Calculated properties

francium phosphide [P63/mmc] by r2SCAN+rVV10 -> product of resistivity and electron mean free path along the least favourable axis 433 ×10⁻¹⁶ Ω m²
MoHS [P21/m] by r2SCAN+rVV10 -> product of resistivity and electron mean free path along the least favourable axis 159 ×10⁻¹⁶ Ω m²
NbVMo14 [Cmmm] by DFT-r2SCAN -> product of resistivity and electron mean free path along the least favourable axis 8.36 ×10⁻¹⁶ Ω m²
Y2Pd2Al [C2/c] by DFT-r2SCAN -> product of resistivity and electron mean free path along the least favourable axis 28.6 ×10⁻¹⁶ Ω m²